Calculated properties

Crystal & Symmetry & System & Method & Remark & Formation energy from the elements [eV atom⁻¹] & expt. \\
\hline
Zr3MnIn6 & Pm & - & DFT-HSE06 & - & -0.29 & - \\
Sc4ZrRh5 & P4/mmm & - & vdW-DF & doubtful: it includes the strain energy of another functional's geometry & -1.02 & - \\
Hf3S4Se2 & P31m & - & r2SCAN+D3(BJ)+SOC & doubtful: it includes the strain energy of another functional's geometry & -1.77 & - \\
La3NiIn3Ge2 & P-62m & - & MACE-MPA-0 (machine-learned potential) & - & -0.65 & - \\
CaIrGaSn & Cmc21 & - & DFT-r2SCAN & - & -0.65 & - \\
Ru6GaGe & P-6m2 & - & DFT (LDA) & - & 0.10 & - \\
Ti5VAg8 & Cmmm & - & DFT-r2SCAN & not the ground state; doubtful & 0.05 & - \\
Ru4Ir5 & I4/mmm & - & DFT-HSE06 & doubtful: it includes the strain energy of another functional's geometry & -0.02 & - \\
Au4Cu2Li3 & C2/m & - & DFT-HSE06 & - & -0.33 & - \\
Nb2CSe2 & P-3m1 & - & GAM & doubtful: it includes the strain energy of another functional's geometry & -0.32 & - \\
14H-PbI2 & P3m1 & sheet, 1 layer & DFT-HSE06 & doubtful: it includes the strain energy of another functional's geometry & -0.81 & - \\
Ir2Co3Ag & P3m1 & - & DFT-HSE06 & doubtful: it includes the strain energy of another functional's geometry & 0.05 & - \\
Co4Pt3Pd2Ni & P4/mmm & - & MACE-MPA-0 (machine-learned potential) & - & -0.03 & - \\
Y5PtZn4 & P4/mmm & - & PET-OMat-S (machine-learned potential) & - & -0.55 & - \\
Sc3CuAg2Se6 & P-31m & - & DFT (LDA) & doubtful: it includes the strain energy of another functional's geometry & -1.05 & - \\
Mg4La4Zn3CdIn4 & P-43m & - & r2SCAN+D3(BJ)+SOC & - & -0.42 & - \\
ZrNb2Te6 & C2/m & - & r2SCAN+rVV10 & doubtful: it includes the strain energy of another functional's geometry & -0.65 & - \\
CuNi5In2 & Amm2 & - & DFT-PBEsol & - & -0.11 & - \\
Sn2Si5C4Ge3 & Cm & - & DFT-HSE06 & - & 0.39 & - \\
NbMo8 & I4/mmm & - & DFT-HSE06 & doubtful: it includes the strain energy of another functional's geometry & -0.04 & - \\
cubic InP & F-43m & - & PET-OMat-S+D3(BJ) (machine-learned potential) & - & -0.19 & formation enthalpy = -88.7 kJ/mol (298 K) \\
Pt2Ni2Cu5Al & C2 & - & DFT-r2SCAN & - & -0.21 & - \\
CaGe2As2 & R-3m & - & rVV10 & - & -0.44 & - \\
TeS & C2 & - & HSE06+D3(BJ) & - & -0.01 & - \\